{"formula": "diffusion of the Si self-interstitial along the coincidence interface of Si-terminated NiSi2(111) with Ta-terminated WC-type TaN(0001)", "case": "7:12 lattice match, 10.9° rotation, strains of -1% and -1% in TaN", "xc": "GGA-PBEsol", "remark": "the same calculation in r2SCAN missed its lab check; an idealized interface; the defect's lowest form includes an antisite, and might come apart", "segregation energy of the defect from the NiSi2 lattice interior (negative = trapped at the boundary) [eV]": -3.13}